Simulation summary

At the HSE06 level, an As vacancy with added H near the interface of Al2O3 on In-terminated InAs(001) (2.0 Å into the InAs from interface 1, the upper cation-terminated (001) face of InAs against Al2O3) (remark: one site in one model; one charge is only metastable; the passivant doesn't stay bonded at the defect; includes a wider rearrangement of the stack; its depth differs with its charge; this method missed its lab check) shows a +2/-2 CTL relative to the InAs VBM of 0.45 eV and a -1/-2 CTL relative to the InAs VBM of -0.42 eV.